DFT results

Formula & System & Method & Remark & Result \\
\hline
Sn at the Σ7 (0001) twist grain boundary in hcp Ru & one solute atom per 1.33 nm² & r2SCAN meta-GGA & this method missed its lab check & segregation energy at the most stable site, relative to a substitutional site in bulk Ru (negative = favorable segregation) -0.76 eV \\
Cl at the coincidence interface of Ru(0001) with Ta-terminated WC-type TaN(0001) & substituting on the most compressed Ru site, one solute atom per 1.01 nm², matched at 16:13 surface cells, rotated by 13.9°, TaN strained by 2.2% and 2.2% & r2SCAN meta-GGA & not checked against measurements; an idealized interface, with no sites tried inside the TaN & energy change on moving the solute from a substitutional site in bulk Ru to the segregation site -0.55 eV \\